* baddeleyite-type hafnium oxide, C_O–C_O complex, charge -1, spin 1/2, on the O site with 4 Hf at a mean 2.20 Å and the O site with 3 Hf at a mean 2.08 Å, about C1 symmetry, nucleus: Hf with 6 O at 2.02 to 2.51 Å and 1 C at 2.23 Å, 2.23 Å from the atom with the most spin: r²SCAN on HSE06 geometries (remark: hardly checked against measurements for such a metal; the orbital term is left out, and may be large; the isotropic part lacks core polarization) isotropic component of the ¹⁷⁷Hf hyperfine tensor -34.9 MHz, ¹⁷⁷Hf anisotropic hyperfine parameter b (A∥ = a + 2b) 2.50 MHz